Ti₃WC₄ [Amm2, orthorhombic]
functional: PET-OMAD-S (machine-learned potential)
ΔE_f: -0.1 eV per atom

CdPb₄STe₄ [R-3m, rhombohedral], biaxially strained by -0.8% in the (0001) plane
functional: hybrid DFT (HSE06)
softest optical mode frequency at q = 0 (negative if unstable): 26.77 1/cm

SnBe₂GeP₄ [I-4, tetragonal], fixed Be₂SnSiP₄ cell
functional: hybrid DFT (HSE06)
calculated E_g: 1.6 eV

CuAuPt₂ [P4/mmm, tetragonal]
functional: DFT (r2SCAN)
DOS within ~0.2 eV of E_F: 0.840 states/eV per atom
average band velocity magnitude at E_F: 4.122 10⁵ m/s